{"formula": "gas-phase reaction ZrCp2(OtBu)2 → ZrCp2(OH)(OtBu) + Me2C=CH2", "xc": "r2SCAN-D4//PBE0-D3(BJ)", "remark": "not checked against measurements", "298 K reaction enthalpy [kJ mol⁻¹]": 72.0}
{"formula": "gas-phase reaction WCp2H2 + H2 → WCpH3 + CpH", "xc": "ωB97M(2)//PBE0-D3(BJ)", "remark": "not checked against measurements; far from the other functionals; a ground state's spin is unsure", "298 K reaction enthalpy [kJ mol⁻¹]": 373.9}
{"formula": "gas-phase reaction HfCp2Cl2 + SiH3NHSiH3 → Hf(N(SiH3)2)Cp2Cl + HCl", "case": "second reactant: a molecular model of an imide bridge; surface modeled: silicon nitride", "xc": "r2SCAN-D4//ωB97X-D3(BJ)", "remark": "not checked against measurements", "ΔHr(T = 298 K) [kJ mol⁻¹]": 84.7}
{"formula": "NbI5 + Si2H6 → NbHI4 + SiH3SiH2I (gas-phase ligand exchange)", "xc": "r2SCAN-D4//ωB97X-D3(BJ)", "remark": "not checked against measurements", "ΔHr(T = 298 K) [kJ mol⁻¹]": 5.8}
{"formula": "gas-phase reaction CH3CH2SH + Si(NH2)4 → NH3 + Si(NH2)3(SCH2CH3)", "case": "second reactant: a molecular model of an amino group; surface modeled: silicon nitride", "xc": "PBE0-D3(BJ)//ωB97X-D3(BJ)", "remark": "not checked against measurements", "ΔHr(T = 298 K) [kJ mol⁻¹]": 1.7}
{"formula": "gas-phase reaction ZrCp(NMe2)3 + NH3 → Zr(NH2)(NMe2)3 + CpH", "xc": "ωB97M-V//PBE0-D3(BJ)", "remark": "not checked against measurements", "298 K reaction enthalpy [kJ mol⁻¹]": 96.3, "ΔG (298 K, 1 bar) [kJ mol⁻¹]": 79, "ΔG (500 K, 1 bar) [kJ mol⁻¹]": 68, "ΔG (700 K, 1 bar) [kJ mol⁻¹]": 57}
{"formula": "gas-phase reaction WO2Cl2 → WO2Cl + Cl", "xc": "optB88-vdW//PBE0-D3(BJ)", "ΔHr(T = 298 K) [kJ mol⁻¹]": 452.3}
{"formula": "the gas-phase reaction GeMe4 + NH3 → GeMe3(NH2) + CH4", "xc": "PBE0-D3(BJ)", "remark": "not checked against measurements", "298 K reaction enthalpy [kJ mol⁻¹]": -21.2, "molar reaction entropy Δ_rS_m at 298 K and 1 bar [J/(mol K)]": 12}
{"formula": "the gas-phase reaction BiH2(NHtBu) → BiH2(NH2) + Me2C=CH2", "xc": "ωB97M-V//PBE0-D3(BJ) in PySCF", "remark": "not checked against measurements", "298 K reaction enthalpy [kJ mol⁻¹]": 64.3}
{"formula": "gas-phase formation of In(CH3O)Cl2 and HCl from InCl3 and CH3OH by protonolysis", "xc": "ωB97M-V//ωB97X-D3(BJ)", "ΔHr(T = 298 K) [kJ mol⁻¹]": 80.9, "Gibbs free energy change for the reaction at 100 °C and 1 bar [kJ mol⁻¹]": 79.5, "Gibbs free energy change for the reaction at 200 °C and 1 bar [kJ mol⁻¹]": 79.5, "Gibbs free energy change for the reaction at 300 °C and 1 bar [kJ mol⁻¹]": 79.6, "Gibbs free energy change for the reaction at 400 °C and 1 bar [kJ mol⁻¹]": 79.6}
{"formula": "gas-phase reaction Ir(CH2CHCHCH2)Cp → Ir(CH2CHCHCH)Cp + H", "xc": "optB88-vdW//PBE0-D3(BJ)", "remark": "not checked against measurements", "ΔHr(T = 298 K) [kJ mol⁻¹]": 398.6}
{"formula": "SnCl2 + AlH3 → SnHCl + AlH2Cl (gas-phase ligand exchange)", "xc": "r2SCAN-D4//ωB97X-D3(BJ)", "remark": "not checked against measurements", "ΔHr(T = 298 K) [kJ mol⁻¹]": -12.8}
{"formula": "gas-phase oxidative addition Rh(EtCp)(CO) + Si2H6 → Rh(EtCp)(SiH3)2(CO)", "xc": "r2SCAN-D4//ωB97X-D3(BJ)", "remark": "the same calculation in ωB97M-V missed its lab check on transition metals' reaction enthalpies", "ΔHr(T = 298 K) [kJ mol⁻¹]": -271.2}
{"formula": "gas-phase reaction Ta(CH3)3Cl2 → Ta(CH2)(CH3)Cl2 + CH4", "xc": "CCSD(T)//PBE0-D3(BJ)", "remark": "not checked against measurements", "ΔHr(T = 298 K) [kJ mol⁻¹]": 47.9}
{"formula": "the gas-phase reaction PH3 → PH2 + H", "xc": "ωB97M-V//PBE0-D3(BJ)", "ΔHr(T = 298 K) [kJ mol⁻¹]": 346.8}
{"formula": "the gas-phase oxidative addition CuI + SiH2Cl2 → CuH(SiHCl2)I", "xc": "r2SCAN-D4//ωB97X-D3(BJ)", "remark": "the same calculation in ωB97M-V missed its lab check on transition metals' reaction enthalpies; a species has a lower, rearranged form; a species is a high-lying triplet, not what would really form", "ΔHr(T = 298 K) [kJ mol⁻¹]": 123.0}